HISS predicts that a (100)-oriented V2Al3 surface (space group P4/m, tetragonal) (9.0 Å film) has a calculated electronic band gap of 0.00 eV.
DFT-HSE06 gives a platinum-for-ruthenium substitution in TaRuRhNi (space group Pmmm, orthorhombic) (1 in 8) a density of states N(E) averaged over approximately E_F ± 0.4 eV of 0.505 states/eV per atom.
r2SCAN+SOC gives a (110)-oriented Zr4NbZn5 surface (space group P4/mmm, tetragonal) (7.1 Å film) an E_vac − E_F of 4.16 eV.
LAK predicts that K2LiInAs2 (space group Cmce, orthorhombic) has a calculated electronic band gap of 1.37 eV.
DFT-HSE06 predicts that a (100) film of Sc4Ga2O (about 8 Å thick (on the ordered crystal's own axes)) has an E_vac − E_F of 3.03 eV.
DFT-HSE06 predicts that Ba2S5O (space group C2, monoclinic) (remark: doubtful: the cell and its end members may not have kept one structure) has an E_mix (ref. BaO3 and BaS3, both Aea2) of 73.46 meV atom⁻¹.
DFT-r2SCAN predicts that a (100)-oriented BaLaNO surface (space group Pca21, orthorhombic) (11.1 Å film) has a conduction band minimum below the vacuum level of 1.00 eV.
DFT-PBEsol gives Y4SnTe4 (space group C2/m) a density of states N(E) averaged over approximately E_F ± 0.4 eV of 0.187 states/eV per atom, a Hill shear modulus of 25.41 GPa, a Hill Young's modulus E_H of 62.66 GPa and a ν_H of 0.233.
SevenNet-l3i5 (machine-learned potential) predicts that La2Ru3Ni (space group R-3m, rhombohedral) has a V/N of 18.6 Å^3/atom.
HISS predicts that the (11-20) surface of Au2GeSb (space group R-3m) (4.0 Å film) has a density of states N(E) averaged over approximately E_F ± 0.2 eV of 0.346 states/eV per atom.
r2SCAN+rVV10 gives a (001)-oriented Ba2NiO4 surface (space group I4/mmm, tetragonal) (19.3 Å film) a density of states N(E) averaged over approximately E_F ± 0.2 eV of 0.885 states/eV per atom.
rSCAN gives CsPbIBr2 (cesium lead iodide dibromide) (space group Cmc21, orthorhombic) (remark: doubtful: it includes the strain energy of another functional's geometry) an E_mix (ref. CsPbI3 and CsPbBr3, both Cmcm) of 4.317 meV atom⁻¹.
HSE12s predicts that a (11-20)-oriented Ti2SnN surface (space group R3m, rhombohedral) (7.7 Å film) has a density of states N(E) averaged over approximately E_F ± 0.2 eV of 0.389 states/eV per atom.
vdW-DF-C09 gives the (101) surface of Ag4CuZn5 (space group P4/mmm) (11.5 Å film) a density of states N(E) averaged over approximately E_F ± 0.2 eV of 0.259 states/eV per atom.
DFT-r2SCAN predicts that Ta4InC2P (space group P-6m2, hexagonal) has an a-axis lattice constant of 3.235 Å and a length of lattice vector c of 12.88 Å.
HISS+SOC gives CdHg2SeTe2 (space group Imm2, orthorhombic) (remark: doubtful: the gap is so narrow that the bands may be inverted) an effective mass of electrons of 0.03 m_0.
DFT-r2SCAN predicts that the (010) surface of HfZrCoSi2 (space group C2/m) (3.8 Å film) has an E_vac − E_F of 4.32 eV.
DFT-r2SCAN gives a neutral Pd-on-Si antisite in Zr2PdSi2 (space group Immm) (35-atom cell) a density of states N(E) averaged over approximately E_F ± 0.4 eV of 0.565 states/eV per atom.
HSE12s+SOC predicts that a thin film exposing the (100) face of Ta2WMn (about 9 Å thick ({110} on the underlying cubic axes)) has an E_vac − E_F of 4.87 eV.
DFT-HSE06 predicts that a thin film exposing the (100) face of MnNi4Ge (about 11 Å thick (on the ordered crystal's own axes), with Au for the outermost Ni) (remark: doubtful) has an E_vac − E_F of 4.94 eV.
rev-vdW-DF2 predicts that a (101)-oriented SrY4In5 surface (space group P4/mmm, tetragonal) (11.1 Å film) (remark: doubtful) has a density of states N(E) averaged over approximately E_F ± 0.2 eV of 0.903 states/eV per atom.
r2SCAN+D3(BJ) gives a neutral As vacancy (site 3 of 3) in Al6PAs5 (space group C222) (48-atom cell, from the pure elements) (remark: doubtful: it includes the strain energy of another functional's geometry) an E_f of 4.68 eV.
DFT-HSE06 gives a (001)-oriented Pb4CdS5 surface (space group I4/m, tetragonal) (8.8 Å film) an average nearest-neighbor distance of 2.743 Å, a separation of the film's two opposite outermost atomic planes of 5.840 Å and a shortest interatomic distance d_min of 2.570 Å.
DFT-HSE06 predicts that the (100) surface of Au9Sn (space group C2/m) (18.6 Å film) has a density of states N(E) averaged over approximately E_F ± 0.2 eV of 0.244 states/eV per atom.
DFT-r2SCAN gives a (001)-oriented Cu2ZrSSeTe surface (space group C2/m, monoclinic) (21.1 Å film) an ionization energy of 4.34 eV.
DFT-r2SCAN predicts that a (101)-oriented CaZn4Al2 surface (space group I4/mmm, tetragonal) (12.3 Å film) has a calculated electronic band gap of 0.00 eV.
DFT-HSE06 predicts that Sb substituting for Cd (next to 4 Se) in Cd3Se2Te (space group P31m) (1 in 18) (remark: doubtful: it includes the strain energy of another functional's geometry) has a substitution energy E_sub of 2.62 eV.
MACE-MPA-0+D3(BJ) (machine-learned potential) gives Sb2Te5 (space group C2/m, monoclinic) (remark: doubtful: it relaxed to a cell whose proportions differ from the given one's by over 8%) a V/N of 32.7 Å^3/atom.
DFT-PBEsol predicts that rock-salt sodium hydride has an a-axis lattice constant of 4.792 Å, a density ρ of 1.448 g/cm3, an average nearest-neighbor distance of 2.396 Å and an average nearest-neighbor distance around Na (CN = 6) of 2.396 Å. In the lab, it shows a = 4.88 Å (rock salt, X-ray diffraction) and a density of 1.4 g/cm³ (rock-salt).
DFT-r2SCAN gives a neutral iron vacancy in BaFeCoP2 (space group I-4m2, tetragonal) (25-atom cell) a mean outward NN displacement Δr around the defect of -0.082 Å and a maximum host-atom displacement of 0.114 Å.
PET-OMat-S+D3(BJ) (machine-learned potential) predicts that a neutral sulfur-on-selenium antisite defect (next to 4 Cd) in Cd2Zn6S5Se3 (space group P3m1, trigonal) (48-atom cell, from the pure elements) has an E_f of -0.45 eV.
vdW-DF-C09 gives Ba4Y4Sb3As (space group Amm2) (remark: doubtful: it includes the strain energy of another functional's geometry) an E_mix (ref. BaYAs and BaYSb, both I4/mmm) of 9.338 meV atom⁻¹.